DFT results

At the r2SCAN level, Ca3NiPd2Pt6 (R-3m) shows a shear modulus of 63.7 GPa, a Young's modulus of 166 GPa, a Poisson ratio of 0.31, a density of 12.1 g/cm³, a hydrostatic bulk modulus of 144 GPa and a universal anisotropy index of 0.35.

At the r2SCAN level, TiVMn2 (Fm-3m) shows a wavelength (dip in reflectance) of 430 nm and a reflectance (dip in reflectance) of 47 %.

According to r²SCAN+rVV10, Li2PbSnI6 (R3) has a volume of 36.2 Å³/atom.

At the r2SCAN level, CaNiRhGa2 (I-4m2) shows a bulk modulus of 94 GPa.

At the r²SCAN with spin–orbit coupling level, SrLaCoO4 (Cmcm) shows a valence spin splitting of 0.00 meV, a valence spin splitting coefficient α of 0.00 eV Å, a conduction spin splitting of 0.00 meV and a conduction spin splitting coefficient α of 0.00 eV Å.

At the r²SCAN shifted to the HSE06 gap level, SrHgBe2F8 (C2/m) shows a refractive index at long wavelengths of 1.46, an electronic permittivity of 2.14, a refractive index at 589 nm of 1.47, a birefringence at long wavelengths of 0.030, a birefringence at 589 nm of 0.032 and a Abbe number of 74.

According to r2SCAN, ScPd5Cu2 (Pbam) has an electrons per atom (filled shells, Sc 3d) of 1.7, a band centre from the Fermi level (filled shells, Sc 3d) of -3.02 eV, an electrons per atom (filled shells, Pd 4d) of 9.4, a band centre from the Fermi level (filled shells, Pd 4d) of -2.85 eV, an electrons per atom (filled shells, Cu 3d) of 9.8 and a band centre from the Fermi level (filled shells, Cu 3d) of -2.39 eV.

According to r2SCAN, BaPdIn4 (Cmcm) has a mean Bader charge (Ba) of 1.15 e, a mean Bader charge (Pd) of -0.96 e and a mean Bader charge (In) of -0.05 e.